LiAsF6 [P42/m] | DFT-HSE06 | computed least direct gap: 8.37 eV